DFT results

We ran r2SCAN+rVV10 on I-covered Cu(100) at a coverage of 3.9 I atoms/nm², starting from the clean surface (surface unit cell of 1.01 nm²) (remark: from a provisional projection) and found that its average back-bond ICOHP to Cu before surface modification (bonds that stay intact, surface Cu that receives 1 added I) is -0.91 eV and its back-bond strength as mean ICOHP after modification, intact Cu–Cu bonds of surface Cu bonded to 1 added I is -0.88 eV.